With r2SCAN on r2SCAN+rVV10 geometries, we obtain for an N atom (in NH2; bonded to 2 H, and to 2 Cu of the surface) of the adsorbed product of the step NH3 → NH2* + H* (NH3 dissociates at a bond to H) on Cu(110) (clean surface) (coverage 0.93 per nm²) (remark: the product may have lower forms) a ground-state Bader charge of N of -1.25 e, a final-state Bader charge of N, including the core-hole charge of -1.26 e and an adsorbate's uptake of Bader electrons in response to core ionisation (overstates the charge transfer) of 0.52.

With r2SCAN on r2SCAN+rVV10 geometries, we obtain for a surface N atom (bonded to 3 Ga, and to Si of the adsorbate; 0.2 Å above the adsorbate-free surface's top heavy atom) beside intact adsorbed Si2Cl6 on clean GaN(10-10) (coverage 1.01 per nm²) (remark: partly dissociated, with a bond stretched by over 18%; at best metastable, as a reacted form is lower) a ground-state Bader charge of N of -1.83 e and a final-state Bader charge of N, including the core-hole charge of -1.49 e.